{"formula": "(11-20) LiBaBi surface", "sg": "P6₃/mmc", "case": "t_film = 5.0 Å", "xc": "mBEEF", "valence band maximum below the vacuum level [eV]": 2.93}
{"formula": "(0001) lithium arsenide surface", "sg": "P6₃/mmc", "case": "t_film = 15.6 Å", "xc": "DFT (r2SCAN)", "valence band maximum below the vacuum level [eV]": 3.08}
{"formula": "(100) ordered CdS₀.₂Se₀.₈ surface", "sg": "I-4m2", "case": "t_film = 4.3 Å", "xc": "r2SCAN+rVV10", "valence band maximum below the vacuum level [eV]": 5.97}
{"formula": "(010) SrH₂PbO₂Br₂ surface", "sg": "Cm", "case": "t_film = 8.1 Å", "xc": "sX-LDA", "valence band maximum below the vacuum level [eV]": 6.35}
{"formula": "(010) Cu₂ZnSiO₄ surface", "sg": "C2/m", "case": "t_film = 5.6 Å", "xc": "r2SCAN+rVV10", "valence band maximum below the vacuum level [eV]": 5.21}
{"formula": "(001) CaZnP surface", "sg": "C2/m", "case": "t_film = 6.3 Å", "xc": "r2SCAN-L", "valence band maximum below the vacuum level [eV]": 3.08}
{"formula": "(100) In₃Al₂PAs₄ surface", "sg": "Imm2", "case": "t_film = 4.1 Å", "xc": "N12-SX", "valence band maximum below the vacuum level [eV]": 5.56}
{"formula": "(001) SrHN surface", "sg": "Cmcm", "case": "t_film = 13.6 Å", "xc": "hybrid DFT (HSE06)", "valence band maximum below the vacuum level [eV]": 3.23}
{"formula": "MgSb2F8", "case": "neutral Sb vacancy in a sheet, 33-atom cell", "xc": "hybrid DFT (HSE06)", "remark": "doubtful", "valence band maximum below the vacuum level [eV]": 8.11}
{"formula": "(100) ordered Hg₀.₆Zn₀.₄Te surface", "sg": "I-4m2", "case": "t_film = 8.9 Å", "xc": "DFT (r2SCAN)", "valence band maximum below the vacuum level [eV]": 5.17}
{"formula": "(11-20) Th₂N₂S surface", "sg": "P-3m1", "case": "t_film = 12.0 Å", "xc": "DFT-PBEsol", "valence band maximum below the vacuum level [eV]": 3.63}
{"formula": "(110) ordered Ga₀.₅Al₀.₅Bi surface", "sg": "I-42d", "case": "t_film = 9.0 Å", "xc": "DFT (r2SCAN)", "valence band maximum below the vacuum level [eV]": 4.36}
{"formula": "(110) chalcopyrite zinc germanium nitride surface", "case": "t_film = 6.4 Å", "xc": "SOGGA", "valence band maximum below the vacuum level [eV]": 5.67}
{"formula": "PdSe₆I₂", "sg": "P-1", "case": "two-dimensional (2D) nanosheet, 1L", "xc": "EV93", "valence band maximum below the vacuum level [eV]": 5.34}
{"formula": "(010) BaMg₂S₃ surface", "sg": "Immm", "case": "t_film = 12.9 Å", "xc": "HSEsol", "valence band maximum below the vacuum level [eV]": 5.40}
{"formula": "(010) ordered In₀.₅Ga₀.₅P surface", "sg": "Cm", "case": "t_film = 10.0 Å", "xc": "DFT (LDA)", "valence band maximum below the vacuum level [eV]": 5.42}
{"formula": "(010) ordered Cd₀.₇₅Hg₀.₂₅O surface", "sg": "Pmn2₁", "case": "t_film = 12.7 Å", "xc": "DFT-PBEsol", "valence band maximum below the vacuum level [eV]": 5.86}
{"formula": "(11-20) AcCuTeO₆ surface", "sg": "P312", "case": "t_film = 10.4 Å", "xc": "DFT (r2SCAN)", "valence band maximum below the vacuum level [eV]": 6.49}
{"formula": "(110) ordered InAs₀.₅Sb₀.₅ surface", "sg": "Pmc2₁", "case": "t_film = 15.4 Å", "xc": "TM", "valence band maximum below the vacuum level [eV]": 4.70}
{"formula": "(11-20) LiAgC₂ surface", "sg": "P-6m2", "case": "t_film = 3.8 Å", "xc": "DFT-PBEsol", "valence band maximum below the vacuum level [eV]": 6.40}
{"formula": "LaFAt₂", "sg": "R3m", "case": "two-dimensional (2D) nanosheet, 3 ML", "xc": "r2SCAN+D3(BJ)", "remark": "doubtful: the result may have an error that comes from the set-up or the analysis", "valence band maximum below the vacuum level [eV]": 5.98}
{"formula": "(010) Cd₂HgSeTe₂ surface", "sg": "Cm", "case": "t_film = 4.5 Å", "xc": "DFT-PBEsol", "valence band maximum below the vacuum level [eV]": 5.34}
{"formula": "(11-20) SrMg₂H₆ surface", "sg": "P-31m", "case": "t_film = 10.2 Å", "xc": "TASK", "remark": "doubtful: the cells may differ in a second way, such as a distortion that only some of them made, so their differences needn't come from the stated change", "valence band maximum below the vacuum level [eV]": 5.75}
{"formula": "ZnBi₂F₁₂", "case": "O incorporated on the F sublattice (site 2 of 6) in a sheet, x_O = 2.78%", "xc": "DFT (r2SCAN)", "valence band maximum below the vacuum level [eV]": 10.25}